crystal & case & method & remark & result \\
\hline
bare tetragonal SrTiO3(001), TiO2-ended & ordered monolayer of the carboxylic acid C13H26O2 (R-COOH → RCOO* + H*, R = dodecyl, H* on a surface anion), grafting density 4.95 molecules/nm², 3 per simulation cell & rev-vdW-DF2 & not checked against measurements & average reaction energy per adsorbate (uncoated surface and gas as reference, negative = favourable) -2.66 eV; area-normalized reaction energy with respect to the uncoated substrate and the vapor (negative values favorable) -13.2 eV/nm² \\
adsorbate-free GaN(10$\bar{1}$0) & ordered monolayer of the thiol C2H6S (R-SH → RS* + H*, R = ethyl, H* on a surface anion), grafting density 2.43 molecules/nm², 2 per simulation cell & r2SCAN+rVV10 on rev-vdW-DF2 geometries & not checked against measurements & average reaction energy per adsorbate (uncoated surface and gas as reference, negative = favourable) -3.04 eV \\
bare (100)-oriented copper surface & ordered monolayer of the carboxylic acid C13H10O2 (R-COOH → RCOO* + ½ H2, R = biphenyl-4-yl), grafting density 3.94 molecules/nm², 2 per simulation cell & rev-vdW-DF2 & not checked against measurements & average reaction energy per adsorbate (uncoated surface and gas as reference, negative = favourable) -1.60 eV; area-normalized reaction energy with respect to the uncoated substrate and the vapor (negative values favorable) -6.3 eV/nm²; work function of the surface without the monolayer 4.82 eV \\
bare (111)-oriented silver surface & ordered monolayer of the carboxylic acid C8H8O2 (R-COOH → RCOO* + ½ H2, R = benzyl), grafting density 4.63 molecules/nm², 2 per simulation cell & BEEF-vdW on rev-vdW-DF2 geometries & not checked against measurements & average reaction energy per adsorbate (uncoated surface and gas as reference, negative = favourable) -0.31 eV; work function of the surface without the monolayer 4.65 eV \\
bare Re(0001) & ordered monolayer of the phosphonic acid C12H27O3P (R-PO(OH)2 → RPO3H* + ½ H2, R = dodecyl), 5.08 molecules per nm², 1 per cell & r2SCAN+rVV10 on rev-vdW-DF2 geometries & not checked against measurements & average reaction energy per adsorbate (uncoated surface and gas as reference, negative = favourable) -3.51 eV; work function of the surface without the monolayer 5.17 eV \\
adsorbate-free MgO(100) & ordered monolayer of the phosphonic acid C10H6F17O3P (R-PO(OH)2 → RPO3H* + H*, R = 1H,1H,2H,2H-perfluorodecyl, H* on a surface anion), grafting density 2.84 molecules/nm², 1 per simulation cell & r2SCAN+rVV10 on rev-vdW-DF2 geometries & not checked against measurements & average reaction energy per adsorbate (uncoated surface and gas as reference, negative = favourable) -2.96 eV \\
bare (111)-oriented nickel surface & ordered monolayer of the amine C18H39N (R-NH2 → RNH2*, R = octadecyl), grafting density 4.81 molecules/nm², 1 per simulation cell & optB88-vdW on rev-vdW-DF2 geometries & not checked against measurements & average reaction energy per adsorbate (uncoated surface and gas as reference, negative = favourable) -2.88 eV \\
bare (111)-oriented rhodium surface & ordered monolayer of the phosphonic acid C10H6F17O3P (R-PO(OH)2 → RPO3H* + ½ H2, R = 1H,1H,2H,2H-perfluorodecyl), grafting density 2.3 molecules/nm², 1 per simulation cell & r2SCAN+rVV10 on rev-vdW-DF2 geometries & not checked against measurements & average reaction energy per adsorbate (uncoated surface and gas as reference, negative = favourable) -2.17 eV; work function of the surface without the monolayer 5.24 eV \\
bare (111)-oriented iridium surface & ordered monolayer of the phosphonic acid C18H39O3P (R-PO(OH)2 → RPO3H* + ½ H2, R = octadecyl), grafting density 5.24 molecules/nm², 1 per simulation cell & r2SCAN+rVV10 on rev-vdW-DF2 geometries & not checked against measurements; a thicker slab probably binds a little more strongly & average reaction energy per adsorbate (uncoated surface and gas as reference, negative = favourable) -2.82 eV \\
clean TiO$_2$ anatase (101) & ordered monolayer of the carboxylic acid C7H5F9O2 (R-COOH → RCOO* + H*, R = 1H,1H,2H,2H-perfluorohexyl, H* on a surface anion), grafting density 2.07 molecules/nm², 2 per simulation cell & optB88-vdW on rev-vdW-DF2 geometries & not checked against measurements & average reaction energy per adsorbate (uncoated surface and gas as reference, negative = favourable) -2.11 eV \\
bare (111)-oriented platinum surface & ordered monolayer of the carboxylic acid C13H10O2 (R-COOH → RCOO* + ½ H2, R = biphenyl-4-yl), grafting density 3.75 molecules/nm², 1 per simulation cell & BEEF-vdW on rev-vdW-DF2 geometries & not checked against measurements & average reaction energy per adsorbate (uncoated surface and gas as reference, negative = favourable) -0.37 eV; work function of the surface without the monolayer 5.92 eV \\
adsorbate-free RuAl(110) & ordered monolayer of the carboxylic acid C13H10O2 (R-COOH → RCOO* + ½ H2, R = biphenyl-4-yl), grafting density 3.99 molecules/nm², 2 per simulation cell & r2SCAN+rVV10 on rev-vdW-DF2 geometries & not checked against measurements; r2SCAN+rVV10's magnetism here may be an artefact & average reaction energy per adsorbate (uncoated surface and gas as reference, negative = favourable) -2.07 eV; work function of the surface without the monolayer 4.81 eV \\
bare wurtzite ZnO(10-10) & ordered monolayer of the amine C12H27N (R-NH2 → RNH2*, R = dodecyl), 2.98 molecules per nm², 1 per cell & r2SCAN+rVV10 on rev-vdW-DF2 geometries & not checked against measurements & average reaction energy per adsorbate (uncoated surface and gas as reference, negative = favourable) -2.53 eV \\
adsorbate-free TiN(100) & ordered monolayer of the phosphonic acid C6H6F9O3P (R-PO(OH)2 → RPO3H* + ½ H2, R = 1H,1H,2H,2H-perfluorohexyl), grafting density 3.74 molecules/nm², 2 per simulation cell & optB88-vdW on rev-vdW-DF2 geometries & not checked against measurements & average reaction energy per adsorbate (uncoated surface and gas as reference, negative = favourable) -3.97 eV \\